Simulation summary

According to PBEsol0, In₂GaBAs₄ (I4̄2m) has a volume of 22 Å³ per atom.
According to DFT-PBEsol, Zr₆NiGa₂ (P6̄2m) has a density of states within about 0.2 eV of the Fermi level of 1.129 states/eV per atom.
According to OFR2, Zr3NbMg2C2 (P-3m1) (P3m1 order with 0% unlike pairs) (remark: doubtful: it includes the strain energy of another functional's geometry) has an energy of formation of -0.5 eV per atom.
According to DFT-HSE06, SrCoF₆ (R3̄m) (remark: doubtful: the cell isn't fully relaxed) has a density of states within about 0.2 eV of the Fermi level of 0.311 states/eV per atom, a spin polarisation near the Fermi level of 100 % and a largest spin moment on one atom of 2.764 μB.